DFT results

optB88-vdW//rev-vdW-DF2 gives the reaction RuO(tmm)* → Ru(tmm)* + O* on Ru(10-15) (tmm: trimethylenemethane) (remark: the same calculation in rev-vdW-DF2 missed its lab check) a forward activation barrier from the adsorbed reactant of 0.70 eV.